Crystal; System; Functional; Remark; Cross section at the 1st of 6 maxima in the O K-edge NEXAFS spectrum [Mb]; Oxygen K-edge photoabsorption cross section at peak 2 of 6 [Mb]; Oxygen K-edge X-ray absorption cross section at peak 3 of 6 [Mb]; Cross section at the 4th of 6 maxima in the O K-edge XANES [Mb]; Cross section at the 5th of 6 maxima in the O K-edge XANES [Mb]; Cross section at the 6th of 6 maxima in the O K-edge XANES [Mb]
amorphous InGaZnO4 of low density (4.75 g/cm³); "O atom (neighbours Ga at 1.82 Å (which has 4 O), In at 2.10 Å (4 O), In at 2.23 Å (5 O); 3.16 Å from the defect) at an O vacancy (charge +2; the missing O was bonded to 1 In and 2 Zn; nearest metals In at 2.3 Å, Zn at 2.5 Å, Zn at 2.8 Å, Ga at 3.2 Å and Ga at 3.4 Å), 1 eV broadening, energy scale calibrated to ZnO's measured peak"; LAK with a full core hole on r2SCAN geometries; "not checked against measurements; a learned potential made the glass"; 0.30; 0.70; 0.77; 0.81; 0.50; 0.43